Simulation summary

r2SCAN+rVV10 gives amorphous Sn31Zn30Mg24Ga15 oxide (remark: a learned potential made the glass) a harmonic lattice specific heat CV at 100 K of 0.198 J/g·K, a harmonic lattice specific heat CV at 150 K of 0.299 J/g·K, a harmonic lattice specific heat CV at 200 K of 0.378 J/g·K, a harmonic lattice specific heat CV at 250 K of 0.437 J/g·K, a harmonic lattice specific heat CV at 300 K of 0.479 J/g·K and a harmonic lattice specific heat CV at 400 K of 0.533 J/g·K.
r2SCAN+rVV10 gives a-Se₈₈As₁₂ (remark: a learned potential made the glass) a harmonic lattice specific heat CV at 500 K of 0.312 J/g·K and a harmonic lattice specific heat CV at 600 K of 0.314 J/g·K.
r2SCAN+rVV10 predicts that a-Bi₂O₃-PbO-Ta₂O₅ (molar ratio 39.8:49.6:10.5) (remark: a learned potential made the glass) has a Cahill–Pohl κ_min at 300 K of 0.40 W/m·K, a Cahill-Pohl minimum thermal conductivity at high temperature of 0.41 W/m·K, a longitudinal wave velocity of 2.48 km s⁻¹ and a vT of 1.34 km s⁻¹.
r2SCAN meta-GGA predicts that a-Si₀.₆₉Ta₀.₂₁Al₀.₁O₁.₄₉N₀.₃₇ (remark: a learned potential made the glass) has a ΔE_form of -2.470 eV atom⁻¹.
r2SCAN meta-GGA predicts that amorphous W76Al18Nb6 (remark: a learned potential made the glass; some cells are partly ordered; this method failed its lab check) has a total thermal conductivity (T = 100 K) of 1.91 W/m·K, a total thermal conductivity (T = 150 K) of 2.70 W/m·K, a total thermal conductivity (T = 200 K) of 3.46 W/m·K, a total thermal conductivity (T = 250 K) of 4.22 W/m·K, a total thermal conductivity (T = 400 K) of 6.53 W/m·K and a total thermal conductivity (T = 500 K) of 8.14 W/m·K.
r2SCAN+rVV10 predicts that a-SiO₂-ZnO (molar ratio 89:11) (remark: a learned potential made the glass) has a mass density of 2.412 g/cc, a Young's modulus (Y) of 56.206 GPa, a mean cationic coordination number ⟨CN⟩ of 3.908, an average distance between bonded atoms of 1.645 Å and a per-atom formation energy of -2.839 eV atom⁻¹.
r2SCAN meta-GGA predicts that a-Al₂O₃-Y₂O₃-SiO₂ (molar ratio 49.1:36.1:14.8) (remark: a learned potential made the glass) has a static relative permittivity εr of 11.815.
r2SCAN+rVV10 gives amorphous Ge28Ga25Se33Te14 (remark: a learned potential made the glass) a mass density of 5.041 g/cc, a Young's modulus (Y) of 40.124 GPa, a mean coordination number of 3.267, an average distance between bonded atoms of 2.523 Å and a per-atom formation energy of -0.260 eV atom⁻¹.
r2SCAN+rVV10 predicts that a-SiO₂-B₂O₃-P₂O₅ (molar ratio 68.4:19.1:12.5) (remark: a learned potential made the glass) has a mass density of 2.25 g/cc.
r2SCAN meta-GGA gives amorphous Ge39Sb16Te45 (remark: a learned potential made the glass) a static relative permittivity εr of 32.417.
r2SCAN+rVV10 predicts that a-Te₆₂Ge₃₈ (remark: a learned potential made the glass) has a harmonic lattice specific heat CV at 100 K of 0.185 J/g·K, a harmonic lattice specific heat CV at 150 K of 0.208 J/g·K, a harmonic lattice specific heat CV at 200 K of 0.219 J/g·K, a harmonic lattice specific heat CV at 250 K of 0.224 J/g·K, a harmonic lattice specific heat CV at 300 K of 0.227 J/g·K and a harmonic lattice specific heat CV at 400 K of 0.230 J/g·K.
HSE06 hybrid DFT gives a Nb_{Ga} center in a-Ga₄₀O₆₀ (site-to-site average) (remark: this method failed its lab check; a learned potential made the glass) an effective correlation energy U for charge state +1 of 0.76 eV.
r2SCAN+rVV10 predicts that a-ZrO₂-BaO (molar ratio 86:14) (remark: a learned potential made the glass) has a harmonic lattice specific heat CV at 500 K of 0.504 J/g·K and a harmonic lattice specific heat CV at 600 K of 0.520 J/g·K.
r2SCAN meta-GGA predicts that Fe₄₈B₃₀Co₂₂ metallic glass (remark: a learned potential made the glass) has a mass density of 7.40 g/cc.
r2SCAN with HSE06's shift predicts that a-Te₆₅As₂₃Sn₁₂ (remark: a learned potential made the glass) has a n at 1550 nm of 4.839.
r2SCAN+rVV10 predicts that a-S₄₄Se₃₇As₁₉ (remark: a learned potential made the glass; this method failed its lab check; its conductivities tend to be low) has a κAF at 600 K of 0.134 W/m·K.